Calculated properties

We ran a dielectric-dependent hybrid + spin-orbit coupling on a SrTiO3/LaGaO3 heterostructure, strained to LaGaO3 (001) (remark: this method failed a lab check: barrier for electrons) and found that its conduction band lineup (LaGaO3 measured from SrTiO3) is 2.02 eV.
When Ti5Ga2N (I4/mmm) (partner: MgO(001)) is calculated with r²SCAN+rVV10, the r2SCAN+rVV10 work of adhesion to MgO(001) is 2.31 J m-2.
When the CaSi/CdS(0001) metal-semiconductor junction is calculated with r²SCAN with HSE06 band edges (remark: this method failed a lab check: a barrier's change between two contacts on one III–V crystal; this method failed a lab check: a barrier's change between two nitrides or other such compounds on Si or Ge), the electron barrier height is -0.202 eV and the hole barrier height is 2.37 eV.
We ran r²SCAN+rVV10 on R-3m CdCl2(0001) on R-3m NaInS2(10-11) and found that its work of interfacial separation is 0.190 J m-2, its minimum atom–atom distance between film and substrate is 2.78 angstrom and its interface dipole is -0.0425 eV.
We ran r2SCAN on ordered In0.5Al0.5O (No. 166) and found that its B_0 is 168 GPa.
When the Ag(100) (Fm-3m)/LaLuO3(001) (Pnma) interface, lattice match 4 is calculated with r²SCAN+rVV10 with HSE06 band edges (remark: this method failed a lab check: a barrier's change between two metals on one substrate), the electron barrier height is 3.61 eV and the hole barrier height is 2.95 eV.
When Fe2ScSiC (No. 63) is calculated with r2SCAN, the formation energy per atom is -0.42 eV per atom.
We ran r²SCAN+rVV10 on a ZrC(100) (Fm-3m)/TlCl(100) (Pm-3m) junction and found that its minimum atom–atom distance between film and substrate is 2.76 angstrom and its interface dipole is 0.831 eV.
When Ta4CaN3 (No. 166) is calculated with r2SCAN, the magnetization M is 0.00 μB/atom.
When an Ir2P(100) (Fm-3m)/CaS(100) (Fm-3m) junction is calculated with r²SCAN+rVV10, the minimum atom–atom distance between film and substrate is 2.60 angstrom and the interface dipole is 2.01 eV.
When monolayer antimonene on TiS2 is calculated with r²SCAN+rVV10, the unrelaxed separation energy per unit area is 0.270 J m-2, the monolayer–substrate separation is 3.32 angstrom, the contact work function is 5.94 eV and the change in vacuum level upon adsorption of the 2D material is -0.836 eV.
When Pnma Co2Si(101) on P42/mnm SnO2(110) is calculated with r²SCAN+rVV10 (remark: this method failed a lab check: work of separation), the work of interfacial separation is 2.09 J m-2.